Calculated properties

| crystal | space group | system | theory | remark | result |
|---|---|---|---|---|---|
| ZrPdAs | P31m | neutral As-on-Pd antisite, 27-atom cell | r2SCAN | - | max. displacement of host atoms 0.361 Å |
| Cs3Li2Br5 | Cm | I substituting for Br (3-fold site), 1 in 15 | HSE06 | - | ΔE_sub 0.7 eV |
| Ba2LaAu | P4mm | - | r2SCAN | - | density of electronic states g(E) within roughly 0.2 eV on either side of the Fermi level 1.299 states/eV per atom; mean Fermi speed 2.734 10⁵ m/s |
| ordered In0.5Sc0.5N | Pmc21, no. 26 | - | r2SCAN | - | theoretical band gap 2.1 eV |
| Sc6SiSe5 | - | (010)-oriented slab, about 12 Å thick ({110} on the underlying cubic axes), with Y for the outermost Sc | LDA | - | workfunction 3.1 eV |
| Y6GaTe5 | C2/m, no. 12 | substitutional Ti impurity at the Y site (Ti_Y) (site 1 of 2), 1 in 18 | r2SCAN | - | spin polarization around the Fermi energy 3.24 % |
| Cd2In2O5 | R3m | - | HSEsol+SOC | - | theoretical direct band gap 1.482 eV |
| SrIrNiSb2 | - | (100)-oriented slab, about 11 Å thick (on the ordered crystal's own axes) | TM | - | workfunction 4.0 eV |
| SrFe2Se4 | I4/m, no. 87 | - | PBEsol | - | mean atomic volume 21 A^3/atom |
| Hf2CoNiSi4 | Pm, no. 6 | - | r2SCAN | - | mean atomic volume 14 A^3/atom |
| TiCoNiZn | F-43m, no. 216 | neutral antisite Zn on the Ti sublattice (Zn_Ti), 32-atom cell, from the pure elements | PET-OMat-S (machine-learned potential) | - | E_f 0.9 eV |
| MgV2Ir3 | P4/mmm, no. 123 | - | HISS | - | theoretical band gap 0.0 eV |
| tetragonal LaVO4 | I41/amd | K substituting for La, 1 in 6 | PBEsol | doubtful | total magnetization of the cell 0.154 Bohr magnetons; largest local magnetic moment (spin contribution) 0.011 Bohr magnetons |
| Sc4CSe3 | Cmmm, no. 65 | substitutional vanadium impurity at the Sc site (12-fold site), 1 in 16 | r2SCAN | - | density of electronic states g(E) within roughly 0.4 eV on either side of the Fermi level 0.348 states/eV per atom; spin polarization around the Fermi energy -0.09 %; total magnetization of the cell 1.965 Bohr magnetons; largest local magnetic moment (spin contribution) 1.965 Bohr magnetons |
| LaCuGa | P-62m, no. 189 | - | r²SCAN+SOC | doubtful: it includes the strain energy of another functional's geometry | enthalpy of formation -0.5 eV per atom |
| RuIr2Si2 | P-3m1 | (0001) surface, 10.2 Å film | r2SCAN | - | density of electronic states g(E) within roughly 0.2 eV on either side of the Fermi level 0.538 states/eV per atom |
| SrSiO3 | Pm-3m | Rh substituting for Sr, 1 in 8 | r2SCAN | - | total magnetization of the cell 3 Bohr magnetons; largest local magnetic moment (spin contribution) 2.414 Bohr magnetons |
| KAgO2 | Pmmm, no. 47 | neutral O vacancy (V_O), 32-atom cell | AM05 | - | theoretical largest energy gap near the Fermi level 0.423 eV; theoretical gap between the highest occupied and lowest unoccupied levels 0.423 eV |
| Sc3Ag3Te2Se4 | C2/m, no. 12 | - | PBE0 | doubtful: it includes the strain energy of another functional's geometry | ΔE_mix vs. P-3m1 ScAgTe2 and P-3m1 ScAgSe2 6.023 meV/atom |
| Hf6InPb | P-6m2 | - | HSE06 | - | density of electronic states g(E) within roughly 0.4 eV on either side of the Fermi level 0.486 states/eV per atom |
| SnHgSe2 | R3m | sheet, 1 layer | rVV10 | doubtful | EA 4.8 eV |
| SrPb2Te3 | P-3m1, no. 164 | - | evGW0@PBEsol | - | theoretical largest energy gap near the Fermi level 1.661 eV; theoretical gap between the highest occupied and lowest unoccupied levels 1.661 eV |
| Sc3RuGa2Al3 | P31m, no. 157 | neutral interstitial H atom (H_i), 27-atom cell, from the pure elements | PBEsol | doubtful: a label or description may not fit the structure that was computed | E_f -0.4 eV |
| Rh3Co5 | P2/m, no. 10 | - | SevenNet-0 (machine-learned potential) | - | mean atomic volume 12 A^3/atom |